DFT results

Ziman's formula (on r2SCAN's electron-phonon coupling, with PBEsol's spin-orbit correction) predicts that cubic Hf4CN3 in Pm-3m (spin-orbit: if heavy) has a temperature coefficient of the phonon-limited resistivity at room temperature (r2SCAN, with any spin-orbit correction) of 0.422 % per K.
r²SCAN predicts that tetragonal CdPb in I41md has a mass per unit volume of 9.38 g/cm3, an E_hull (compound itself excluded from the hull) of 91 meV atom⁻¹, a cohesive energy of 1.85 eV per atom and a density of states at the Fermi energy of 0.38 per eV per atom.